PBEsol ΔSCF on r²SCAN+rVV10 geometries gives a Cl atom (bonded to Mo; accepting 2 H bonds from O) of intact adsorbed MoO2Cl2 on hydroxylated monoclinic HfO2(-111), with 2.3 terminal OH, 2.3 bridging OH and 2.3 H2O per nm² (coverage 0.76 per nm²) (remark: its lab check passed, but had no case like this; a bond of the surface opens) a Cl 2p3/2 binding energy (referenced to the vacuum level of the adsorbate-free surface, calibrated to one measured line) of 203.09 eV.